Within rVV10, Si<sub>2</sub>H<sub>12</sub>B<sub>2</sub>N<sub>2</sub> (P2<sub>1</sub>/c, #14) is found to have an electron band mass of 0.99 m₀.